formula  space group  system  method  result
BaPtZn2  R-3m, No. 166  -  r2SCAN  field gradient Vzz (Pt) 17.5 ×10²¹ V/m²; field gradient's asymmetry (Pt) 0.00
α-germanium(II) telluride  -  substitutional Cr on the Ge site (Cr_Ge)  HSE06  transition level above valence band (0/-1) 0.48 eV; transition level below conduction band (0/-1) 0.24 eV
Cs3NaNp2Te6  C2/m, No. 12  -  r²SCAN+rVV10  energy above hull 35 meV/atom
Ba2AlGe  P21/m  -  r2SCAN  energy above hull 48 meV/atom; cohesive energy 3.39 eV/atom; states at Fermi level 0.08 per eV per atom; unenhanced Sommerfeld coefficient 0.72 mJ/(mol K²); density 4.39 g/cm³